First-principles data

crystal	system	method	remark	C_Q(⁷¹Ga) [MHz]	EFG tensor asymmetry
a-InGaZnO4 at a low density of 5.24 g/cm³	Ga atom (bonded to 4 O; 3.91 Å from the defect) at an O vacancy holding one H (charge -1; as H on metal; the missing O was bonded to 2 In, 1 Ga and 1 Zn; nearest metals Zn at 1.8 Å, Ga at 1.9 Å, In at 2.0 Å, In at 2.6 Å and In at 3.8 Å)	r2SCAN	such values missed their lab check; a learned potential made the glass; it may ionize in a larger cell; metals trap two of the electrons, and in HSE06 such forms are almost never as stable as charge +1	-11.6	0.70